Computed values

With HSE06 + one-dimensional multiphonon theory, we obtain for Re on Ga's site in wurtzite GaN (P63mc) (net spin 2 μB at charge +2 and 1 μB at charge +1) (remark: from an extrapolated curve; other routes probably dominate; depends on where the coupling is taken; such values missed their lab check badly, and real capture can be far faster) an electron capture cross-section σn at 300 K via direct multiphonon emission, defect charge q = +2 before capture of 6e-17 cm², an electron capture cross-section σn at 150 K via direct multiphonon emission, defect charge q = +2 before capture of 4.9e-17 cm², an electron capture cross-section σn at 450 K via direct multiphonon emission, defect charge q = +2 before capture of 9.4e-17 cm², a direct multiphonon rate coefficient for electron capture at T = 300 K into the defect with initial charge q = +2 of 1.6e-09 cm³/s and an apparent activation energy for thermally activated electron capture, from σn(T) near 300 K, capture at charge +2 of 0.02 eV.

Calculations on AlMe3 adsorbed on bare tetragonal W2N(001), of the β-Mo2N type (molecularly adsorbed at 0.68 per nm²) with rev-vdW-DF2 (remark: the surface is metastable, as it has a lower form) yield a shortest interfacial Al-W bond, adsorbate Al to substrate W of 2.58 Å.

With HSE06 ΔSCF on r2SCAN geometries, we obtain for the Si–O complex (Si_Zr–O_i) in monoclinic zirconium(IV) oxide (charge 0, atom: Zr with 8 O at 2.07 to 2.44 Å, 2.4 Å from the defect) (remark: such values missed their lab check, which had only other elements) a Zr 3d binding energy shift with respect to the pristine bulk of 0.00 eV.

With TASK on r2SCAN+rVV10 geometries, we obtain for a shorted capacitor of polar (Pca21) Hf0.5Zr0.5O2 (001) between Ti-ended TiN(111) electrodes (8 cation planes thick, ordered alloy, rock-salt TiN strained to fit the film, abrupt single-domain model, polarization counted from cubic fluorite, with 1/2 O removed for each outermost cation at its top interface, polarized toward the top interface) (remark: not checked against measurements; the film became distorted at an interface; the reference film became distorted at an interface) an n-type Schottky barrier shift at the top interface with respect to the stoichiometric case of 0.18 eV.

Calculations on charge-compensated Sm-doped tetragonal Hf0.5Zr0.5O2 (P42/nmc) with Sm on 12.5% of cation sites and vacancies on 3.12% of O sites (zero pressure, one Hf14Zr14Sm4O62 SQS) with r2SCAN+rVV10 (remark: the tetragonal cell is distorted, and is tetragonal only on average; nearer to cubic than to tetragonal) yield an effective number of nearest neighbors of O of 3.5 and an average bond length of O of 2.168 Å.

Calculations on an unsupported (101) nanosheet comprising 6 cationic layers of t-ZrO2 (P42/nmc) (indexed to lattice parameters 3.6, 3.6 and 5.2 Å, clean slab, each 45 Å² surface cell containing 1 O vacancy and 2 Al on second-cation-layer Zr sites) with r2SCAN on r2SCAN+rVV10 geometries (remark: the same calculation in r2SCAN+rVV10 missed its lab check; the doped film is only metastable with the dopants in the middle) yield an Al segregation energy with respect to the middle of the slab (negative values favor segregation) of -0.534 eV per Al.

With r2SCAN+rVV10, we obtain for a C atom (in C2H5Al; bonded to 3 H and C) of the adsorbed product of the step O-H* + O-AlEt2* → (O)2AlEt* + C2H6 (earlier: AlEt3 monomer binds at O-H and loses Et as C2H6) on amorphous SiO2 with 4.1 OH per nm² (coverage 0.69 per nm²) (remark: one small patch, and a learned potential made the glass; the surface is metastable, as it has a lower form; the product may have lower forms) a C–H bond length of 1.09 Å, a r(C-C) of 1.54 Å and a Δz above the uppermost heavy atom of the adsorbate-free surface of 2.5 Å.

With r2SCAN, we obtain for Ti at the Σ5 (001) twist grain boundary in bcc Mo (on the most open Mo site of the GB, 1 solute/0.99 nm²) (remark: this method missed its lab check) an energy of the segregated solute minus that of the solute on a substitutional site in bulk Mo of 0.11 eV.

Calculations on C on Ge's site in diamond-cubic Ge (Fd-3m) (neutral) with PBEsol (remark: the host's gap nearly or wholly closes in this functional; sensitive to a small gap between the defect's levels) yield a C self-force constant (same in all directions) of 11.0 eV/Å².

Calculations on polar orthorhombic (Pca21) HfO2 with Zr on 75% of the cation sites (stress-free boundary conditions, one quasirandom Zr24Hf8O64 simulation cell, whole-cell polarization switching that swaps polar and spacer layers) with r2SCAN+rVV10 (remark: another path to the same state is lower) yield a transition-state cell volume normalized per cation site of 36.08 Å^3 and a calculated VBM–CBM gap (at the transition state) of 5.16 eV.

Calculations on Hf(NEt2)4 adsorbed on amorphous HfO2 with 6.7 OH per nm² (coverage 0.42 per nm², intact) with RPBE-D3//r2SCAN+rVV10 (remark: not checked against measurements; one small patch, and a learned potential made the glass; at best metastable, as a reacted form is lower in r2SCAN+rVV10) yield a ΔE_ads (negative means binding) of -1.49 eV.

With r2SCAN on r2SCAN+rVV10 geometries, we obtain for a C atom (in C4H10AlO; bonded to 3 H and C; one of 2 alike) of reacted AlMe2(OiPr) (split into C4H10AlO (on Ru) and CH3 (on Ru)) on clean Ru(0001) surface (surface concentration Γ = 0.99 nm⁻²) (remark: other products may be lower) a Bader atomic charge q(C) in the electronic ground state of 0.05 e.

Calculations on Si-doped Pt(111) (one substitutional Si in the topmost layer) with rev-vdW-DF2 yield a Si z-coordinate relative to the top atoms of the clean slab (positive towards vacuum) of -0.28 Å, an off-site displacement of Si of 0.28 Å, a closest silicon–platinum contact distance of 2.54 Å, a Si Bader charge of 0.90 e and a maximum host-atom displacement Δr_max of 0.05 Å.

With B3LYP-D4/C-PCM with no outer waters, we obtain for [MoO2(HPO4)(H2PO4)(OH)(H2O)]²⁻ dissolved in water (distorted octahedral, singlet, ligand bound by 2 phosphoryl O, protonated at phosphoryl O ×3; ligand, in any protonation state: phosphate) a distance from the most positive H to its bonded O atom of 0.972 Å, a zero-point vibrational energy of 296.2 kJ/mol and a number of atoms directly bonded to the molybdenum atom of 6.

With scalar-relativistic r2SCAN, we obtain for the isolated neutral Zn–W diatomic system (lowest state found, referenced to the free atoms) (remark: not checked against measurements) an interatomic potential energy U(r) at r = 0.8 Å of 435.3 eV and an interatomic potential energy U(r) at r = 0.9 Å of 260.6 eV.

Calculations on the band of the symmetric Si-H stretch of SiH2 bonded to C and Si (one mode per cell) at the reacting site after the step Si2H6(g) → Si2H5* + H* (at the two atoms of one dimer (bare Si and bare C)) on clean Si(001)-2×1 (2.4 nm² cell) with PBEsol (remark: not checked against measurements; the product may have lower forms; rough, from few k-points) yield a per-cell infrared absorption intensity summed over x and y in the surface plane of 2.3 km/mol.